DFT results

Formula; Case; Method; Remark; Core-level Cu 2p3/2 binding energy (from the Fermi level, calibrated to one measured line) [eV]; Core-level Cu 2p3/2 binding-energy shift (relative to the substrate's own line) [eV]; Initial-state part of the Cu 2p3/2 shift (relative to the substrate's own line) [eV]; Final-state (screening) part of the Cu 2p3/2 shift (relative to the substrate's own line) [eV]
adsorbate-free Cu (110) facet; "surface Cu atom (bonded to 7 Cu, and to Si of the adsorbate; level with the adsorbate-free surface's top heavy atom) beside the adsorbed product of the step SiH4 → SiH3* + H*, adsorbed at an areal density of 0.93/nm²"; r2SCAN ΔSCF on r2SCAN+rVV10 geometries; "its lab check passed, but had no case like this; the product may have lower forms"; 932.59; -0.21; -0.49; 0.28